At the LDA level, LaTiAl2O6 (space group P-3m1) (remark: doubtful: it includes the strain energy of another functional's geometry) shows a formation energy of -3.17 eV/atom.